Simulation summary

vdW-DF-cx gives monoclinic ZrMoO4 in C2/m a formation energy per atom of -2.69 eV per atom.

r2SCAN gives hexagonal Fe6Ge2B in P-62m a formation energy per atom of -0.10 eV per atom.

r2SCAN+rVV10 predicts that hexagonal CsMgCl3 in P6_3/mmc has a formation energy per atom of -2.35 eV per atom.

r2SCAN+rVV10 gives Ca4Cd3Pb in Im-3m a formation energy per atom of -0.49 eV per atom.